First-principles data

At the r²SCAN+rVV10 level, RbTcI₆ (C2/m) shows a formation energy from the elements of -0.50 eV atom⁻¹.
According to r²SCAN, Ce₃ZnAlS₇ (P6₃) has a Ce magnetic moment of 0.99 μ_B.
At the r²SCAN level, ScCoNiAl (F-43m) shows an Im ε_inter at ħω = 3 eV of 9.9 and an Im ε_inter at ħω = 5 eV of 12.
At the r²SCAN+rVV10 level, SbNSe (P21/c) shows a Bader volume averaged over Sb sites of 31.6 Å³, a Bader volume averaged over N sites of 18.5 Å³ and a Bader volume averaged over Se sites of 36.7 Å³.